DFT results

DFT (PBEsol) run on a-InGaZnO4 surface at a coverage of 6.9 OH/nm², band of the Al-O stretch of O bonded to Al, Ga and In (mixed with the In-O stretch of O bonded to Al, Ga and In; the lower in wavenumber of 2 such; one mode per cell) at the reacting site after the step O-H* + O-AlMe2* → (O)2AlMe* + CH4 (earlier: AlMe3 monomer binds at O-H and loses Me as CH4), 1.2 nm² cell (remark: not checked against measurements; one small patch, and a learned potential made the glass; another conformer than in r2SCAN+rVV10; the product may have lower forms) finished: absolute IR intensity A per cell (E-field perpendicular to the surface) = 0.1 km/mol
DFT (PBEsol) run on β-Si3N4(0001) with 6.0 NH2 and 6.0 NH per nm², band of the N-H stretch of hydrogen-bonded NH bonded to two Si (the higher in wavenumber of 2 such; one mode per cell) at the reacting site after the step N-H* + SiCl4 → N-SiCl3* + HCl, 1.5 nm² cell (remark: not checked against measurements; the product may have lower forms; rough, from few k-points) finished: in-plane infrared intensity I_x + I_y per cell = 540 km/mol
rev-vdW-DF2 run on α-cristobalite SiO2(101) slab bearing 4.9 single silanols (≡Si-OH) per square nanometer of surface, band of the Si-O stretch of O bonded to Hf and Si (mixed with the Hf-O stretch of O bonded to Hf and Si; one mode per cell) at the reacting site before the step O-HfI3* + H → O-HfI2* + HI (earlier: HfI4 binds at O-H and loses I as HI), 1.6 nm² cell (remark: not checked against measurements) finished: absolute IR intensity A per cell (E-field perpendicular to the surface) = 400 km/mol
rev-vdW-DF2 run on H/Si(001)-(2×1) (fully covered apart from the reacting sites), band of the antisymmetric deformation of CH3 bonded to Si (2 modes per cell) at the reacting site after the step SiH3CH3(g) → SiH3* + CH3* (at the two atoms of one dimer (bare Si and bare Si)), 2.4 nm² cell (remark: not checked against measurements; the product may have lower forms) finished: absolute IR intensity A per cell (E-field perpendicular to the surface) = 0.5 km/mol
DFT (PBEsol) run on hydroxylated α-Al2O3(1-102), with 4.1 terminal OH and 4.1 bridging OH per nm², band of the bend of OH bonded to three Al (the higher in wavenumber of 2 such; 3 modes per cell) at the reacting site before the step O-H* + SiMe3(NMe2) → O-SiMe3* + HNMe2, 1.2 nm² cell (remark: not checked against measurements; rough, from few k-points) finished: in-plane infrared intensity I_x + I_y per cell = 1400 km/mol
r2SCAN+rVV10 run on bare Ru(0001), band of the symmetric N-H stretch of NH2 bonded to two Ru (one mode per cell) at the reacting site before the step NH2* → NH* + H* (earlier: NH2 is adsorbed alone), 1.0 nm² cell (remark: not checked against measurements) finished: absolute IR intensity A per cell (E-field perpendicular to the surface) = 1.8 km/mol
rev-vdW-DF2 run on Ge(100)-(2×1), with one SH and one H on each dimer, and every SH on the same side of the row, band of the S-H stretch of weakly hydrogen-bonded SH bonded to Ge (one mode per cell) at the reacting site after the step S-H* + SiMe3(NMe2) → S-SiMe3* + HNMe2, 1.3 nm² cell (remark: not checked against measurements; the product may have lower forms) finished: absolute IR intensity A per cell (E-field perpendicular to the surface) = 1.4 km/mol
DFT (PBEsol) run on clean Mo(110) surface, band of the rock of CH3 bonded to C (mixed with the bend of CH bonded to two C and three Mo; bend of CH bonded to two C, Mo and Pt; one mode per cell) at the reacting site after the step Pt(MeCp)Me3 → Pt(MeCp)Me2* + Me*, 1.1 nm² cell (remark: not checked against measurements; other bonds also changed, which the equation doesn't show; the product may have lower forms) finished: absolute IR intensity A per cell (E-field perpendicular to the surface) = 0.1 km/mol
r2SCAN+rVV10 run on clean Ir(111) surface, band of the symmetric Si-C stretch of CH3 bonded to Si (one mode per cell) at the reacting site before the step Cl* + SiMe3* → SiMe3Cl (earlier: SiMe3Cl dissociates at its bond to Cl), 1.0 nm² cell (remark: not checked against measurements) finished: absolute IR intensity A per cell (E-field perpendicular to the surface) = 9.3 km/mol
DFT (PBEsol) run on clean Rh(111) surface, band of the symmetric Ti-Cl stretch of Cl bonded to Rh and Ti (mixed with the Rh-Cl stretch of Cl bonded to Rh and Ti; one mode per cell) at the reacting site after the step TiCl4 → TiCl3* + Cl*, 1.0 nm² cell (remark: not checked against measurements; the product may have lower forms) finished: absolute IR intensity A per cell (E-field perpendicular to the surface) = 12 km/mol
r2SCAN+rVV10 run on AlN(10-10) with all Al on-top sites singly occupied by NH2 and all N on-top sites by H, band of the rock of NH2 bonded to Al (mixed with the Al-N stretch of NH2 bonded to Al; 2 modes per cell) at the reacting site after the step N-H* + MoO2Cl2 → N-MoO2Cl* + HCl, 0.9 nm² cell (remark: not checked against measurements; the product may have lower forms) finished: absolute IR intensity A per cell (E-field perpendicular to the surface) = 15 km/mol